Calculated properties

We ran PBEsol on Zn5S3Te2 (space group R3m) (-2% uniaxial strain along [11-20]) and found that its theoretical band-gap energy is 0.00 eV. We ran LDA on AlVSe4 (space group I-4) ((001) biaxial strain, ε∥ = +2.4%, ε⊥ = 0) and found that its theoretical band-gap energy is 0.22 eV. When HfGeO4 (space group P-4m2) is calculated with HSE06, the theoretical band-gap energy is 2.78 eV. We ran HSE06@PBE on GaN (space group P-6m2) and found that its theoretical band-gap energy is 2.43 eV. When GaN (hexagonal) is measured, the band gap is 3.4 eV (298 K, direct, approximate).